* Te2O5 (100) covered by ZnF2 (100), coincidence cell 2: r2SCAN+rVV10 interfacial work of separation 1.11 J/m^2, minimum distance across the interface d_min 1.87 Å, potential step due to the interface dipole -0.387 eV